Calculations on InPtYb (P-62m) with GGA-PBEsol yield a f → unoccupied band transition energy within Hubbard-I of 6.0 eV.